Q: What does r2SCAN give for Au$_3$TaS$_4$ [No. 215]?
A: The hole effective mass m$_h$* harmonically averaged over directions is 0.515 m_e, the G$_H$ is 18.53 GPa, the Young's modulus (Voigt–Reuss–Hill average) is 47.66 GPa, the elastic modulus C$_{11}$ is 76.48 GPa, the elastic modulus C$_{12}$ is 17.48 GPa and the elastic modulus C$_{44}$ is 13.45 GPa.

Q: What does PBEsol give for Cs$_4$BeAsP [No. 160]?
A: The hole effective mass m$_h$* harmonically averaged over directions is 1.062 m_e, the G$_H$ is 6.83 GPa, the Young's modulus (Voigt–Reuss–Hill average) is 17.77 GPa, the frequency of the highest optical mode at Γ in the computed cell is 814.8 1/cm, the formation energy referenced to the R$\bar{3}$m phases of Cs$_4$BeP$_2$ and Cs$_4$BeAs$_2$ is 0.431 meV per atom and the ν$_{VRH}$ is 0.301.

Task: estimate the SCAN+rVV10 result for Ca$_2$AgAu$_3$Si$_2$S$_8$ [No. 3].
Answer: hole effective mass m$_h$* harmonically averaged over directions 0.522 m_e and optical transition energy (median) 5.859 eV

Task: estimate the r2SCAN+rVV10 result for YTaN$_2$O [No. 26] (remark: doubtful).
Answer: hole effective mass m$_h$* harmonically averaged over directions 1.575 m_e